| Compound | Space group | Case | Functional | Remark | Result |
|---|---|---|---|---|---|
| hexagonal TiBaS3 | P6_3/mmc | r2SCAN-optimized geometry | r²SCAN + Boltzmann transport with a constant mean free path | this method missed its lab check; its Fermi surface is small, so slight doping could change this greatly; it has a gap, or nearly one, in some functional, so may be no metal; may not be converged; the bands' parts of the mean Hall coefficient nearly cancel, so unequal scattering could change even its sign | apparent carrier density from the size of the mean Hall coefficient at 295 K 0.447 ×10²² cm⁻³; Hall mobility at 295 K per nm of mean free path 0.333 cm²/(V s) |
| polar orthorhombic (Pca21) ZrO2 with La on 6.25% of the cation sites, Y on 6.25% of the cation sites and compensating vacancies on 3.12% of the O sites | - | stress-free, one quasi-random Zr28La2Y2O62 cell, uniform polarization reversal through the tetragonal structure | r²SCAN+rVV10 | not checked against measurements; the polar phase is strongly distorted; the tetragonal structure is distorted; the reversed state isn't stable | barrier to reach the tetragonal phase 8.1 meV per formula unit |
| isolated neutral Mg–Pt diatomic system | - | lowest state identified, spin-unrestricted SCF | scalar-relativistic r²SCAN | - | net number of unpaired spins (0.6 Å apart) 2; net number of unpaired spins (0.7 Å apart) 2; net number of unpaired spins (0.8 Å apart) 2; net number of unpaired spins (0.9 Å apart) 2; net number of unpaired spins (1 Å apart) 2; net number of unpaired spins (1.1 Å apart) 2 |
| zinc-blende GaAs | F-43m | Si on As's site, charge -1, no free-carrier scattering, 1e20 defects/cm³ | HSE06 (partly with r²SCAN force constants) + T-matrix and Boltzmann transport | the same calculation in r2SCAN missed its lab check on dopants that give free carriers; the defect's scattering is probably a little low | lattice thermal conductivity at 300 K (free paths limited by boundaries to 20 nm) 6.76 W/(m K); lattice thermal conductivity at 300 K (free paths limited by boundaries to 100 nm) 14.8 W/(m K); lattice thermal conductivity at 300 K (free paths limited by boundaries to 1000 nm) 27.8 W/(m K) |
| wurtzite Al0.67Sc0.33N with silicon substituted on 18.8% of cation sites and a compensating cation-vacancy concentration of 6.25% of cation sites | - | fully relaxed, single Al20Sc16Si9N48 SQS | r²SCAN+rVV10 | - | mean Born effective charge of N (perpendicular to c) -2.76 e; mean Born effective charge of N (along c) -2.89 e |
| the reaction Hf(N(CH3)2)(NH3)* → Hf(N(CH3)2)* + NH3* on Hf/N-terminated HfN(100) | - | - | optB88-vdW//rev-vdW-DF2 | this method puts whole depositions too far uphill; the program warned about an electronic state | reaction energy (each species adsorbed separately) 0.07 eV |
| ZnO | - | Ca_{Zn}, direction-averaged value for charge-neutral defects | r²SCAN + T-matrix and Boltzmann transport | this method missed its lab check | lattice thermal conductivity at 300 K (1e17 defects/cm³) 48.1 W/(m K); lattice thermal conductivity at 300 K (1e18 defects/cm³) 47.9 W/(m K); lattice thermal conductivity at 300 K (1e19 defects/cm³) 46.2 W/(m K); lattice thermal conductivity at 300 K (1e20 defects/cm³) 37.7 W/(m K); lattice thermal conductivity at 300 K (1e21 defects/cm³) 19.3 W/(m K) |
| a regular Al-O bond near the interface of Al2O3 on GaN(0001) | - | 1.6 Å into the amorphous Al2O3 from interface 1, the Ga face, (0001), of GaN against Al2O3, total charge 0, reaction: Al-O + H2O → Al-OH + H-O | HISS | one path at one site in one model; the bonds that change differ from those named; not checked against measurements | energy of the initial state relative to the neutral site alone and H2O in the gas 0.25 eV; energy of the final state relative to the neutral site alone and H2O in the gas 0.74 eV |
| polar Pca2₁ ZrO2 containing Sc on 6.25% of cation sites together with compensating O-site vacancies on 1.56% of O sites | - | (001)-oriented film, ε = -1% (biaxial), one Zr30Sc2O63 special quasirandom structure, monodomain, x1 along the long cell axis, x3 along P referenced to fluorite | LDA | not checked against measurements | elastic constant C11 413 GPa; elastic constant C22 392 GPa; elastic constant C33 398 GPa; elastic constant C23 144 GPa; elastic constant C13 141 GPa; elastic constant C12 187 GPa |
| gaseous Si2Cl6 | - | name: hexachlorodisilane (HCDS) | B2GP-PLYP-D3(BJ)//ωB97X-D3(BJ) | - | vertical ionization energy 10.58 eV; adiabatic ionization energy 9.76 eV |
| bare Ru(0001) | - | C atom (bonded to O and 2 C, and to Ru of the surface; one of 2 alike) of intact adsorbed acetylacetone (enol), coverage 0.99 per nm² | r²SCAN on r²SCAN+rVV10 geometries | - | Bader charge of C (ground state) 0.36 e; Bader charge of C (with the core hole, counting its charge) -0.65 e; adsorbate's gain of Bader electrons with the core hole (which overstates the charge transfer) 0.87; range of the initial-state C 1s shifts over the like atoms (highest less lowest) 0.23 eV |
| dissociation of an isolated PdH2 molecule into PdH and H⁻ upon capture of a free electron | - | - | CCSD(T)//ωB97X-D3(BJ) | not checked against measurements; a species has a lower, rearranged form | thermochemical threshold energy at 0 K 0.36 eV |
| W | Im-3m | lithium on the tungsten sublattice at the γ_us configuration for (112) slip by 1/2[11-1] | r²SCAN | - | Bader charge of Li (on the site nearest the fault plane) 0.82 e; distance from Li to its nearest atom (on the site nearest the fault plane) 2.659 Å; Bader charge of Li (far from the fault) 0.83 e; distance from Li to its nearest atom (far from the fault) 2.748 Å; relaxation volume (far from the fault) -2.9 Å³ |
| ion-pair dissociation of gaseous Ta(OH) into Ta⁺ and OH⁻ by electron impact | - | - | PBE0-D3(BJ)//ωB97X-D3(BJ) | not checked against measurements; an atom's spin-orbit lowering may be too small | thermochemical threshold energy at 0 K 10.52 eV |
| gaseous SeMeBr⁺ | - | doublet, cation of: bromo(methyl)selenium | ωB97X-D3(BJ) | - | Se-C distance 1.920 Å; Se-Br distance 2.211 Å; Br-Se-C angle 101 degrees |
| 2H-WS2 | P63/mmc | Cl on S's site next to N on S's site, 2H polytype, at the measured lattice, charge 0, C3v symmetry, local vibrational mode: the 2nd highest of 3 | r²SCAN | - | share of the mode's kinetic energy (on the defect's N) 0.91; share of the mode's kinetic energy (on a nearby Cl) 0.04; angle of the motion from the c axis (for the defect's N) 0 degrees |
| H⁺ fragment ion production via e⁻ + GeHBr → GeBr + H⁺ + 2e⁻ in the gas phase | - | - | ωB97M-V//ωB97X-D3(BJ) | not checked against measurements | thermochemical threshold energy at 0 K 16.20 eV |
| gas-phase reaction AsH2(NEt2) → AsH2 + NEt2 | - | - | PBE0-D3(BJ) | not checked against measurements | bond dissociation enthalpy at 298 K 208.4 kJ/mol; reaction entropy at 298 K and 1 bar 174 J/(mol K) |
| Ce-alloyed polar Pca2₁ ZrO2 with Ce on 6.25% of cation sites | - | ε = +1% (biaxial), (001) film, Zr30Ce2O64 SQS supercell, uniform P reversal along the tetragonal-mediated path | LDA | the same calculation in r2SCAN+rVV10 missed its lab check; real films switch at far lower fields | intrinsic coercive field from the path's steepest slope (forward) 8.6 MV/cm; intrinsic coercive field from the path's steepest slope (backward) 8.2 MV/cm |
| thermal ALD of PtSi on Si-terminated PtSi(011) (b < a < c setting) using Pt(CH3)2(CO)2 followed by SiH3N(CH3)2 | - | doses: 10 Pa for 2 s then 100 Pa for 10 s, with 5 s purges | a mean-field microkinetic model on RPBE//rev-vdW-DF2 (worse than guessing on published processes) | this model missed its lab check; growth from the precursor alone may be false; the model has no sink for the precursor's carbon, so any that stays limits growth; saturation is unsure, as dense layers rebuild the surface; unlimited, CVD-like growth from an endless supply of gas, off the film's composition, with solid C favoured | net Pt growth per cycle (400 °C) 0.77 atoms/nm²; net Si growth per cycle (400 °C) 0.46 atoms/nm² |
| TiO2 anatase | - | pseudomorphic (001) layer, biaxial strain ε_∥ = +1%, I41/amd, indexed on the ideal anatase cell with b ≥ a, one domain, constant-strain conditions at 0 K | PBEsol | the same calculation in r2SCAN+rVV10 missed its lab check | permittivity between fields of ±1 MV/cm (normal to the film) 29.0; polarization induced by 1 MV/cm (normal to the film) 2.48 μC/cm²; energy density stored at 1 MV/cm (normal to the film) 1.24 J/cm³ |
| the reaction AlH(Me-amd)* → AlH* + Me-amd* on Rh(111) | - | Me-amd: N,N'-dimethylacetamidinate | rev-vdW-DF2 | this method puts whole depositions too far uphill | reaction energy (each species adsorbed separately) 0.69 eV |
| a parallel bilayer of PtSe2 on HfS2 in AbC BcA stacking | - | sites lettered from the bottom, anions in capitals, strained to a common lattice | HSE06-D3(BJ) on r²SCAN+rVV10 geometries | not checked against measurements; sensitive to the layer spacing, which this method didn't relax | energy relative to AbC AbC stacking 24.63 meV per unit cell |
| amorphous InGaZnO4 of low density (5.53 g/cm³) | - | H atom (neighbours In at 1.82 Å (which has 3 O); nearest O at 2.70 and 2.77 Å) at an O vacancy holding one H (charge -1; as H on metal; the missing O was bonded to 4 In; nearest metals In at 1.9 Å, In at 2.0 Å, In at 2.5 Å, In at 2.7 Å and Ga at 3.6 Å) | LAK on r²SCAN geometries | such values missed their lab check, which had only other elements; a learned potential made the glass; metals trap two of the electrons, and in HSE06 such forms are almost never as stable as charge +1; includes a lasting rearrangement of the glass | quadrupole coupling C_Q of ²H 0.047 MHz; field-gradient asymmetry η 0.09 |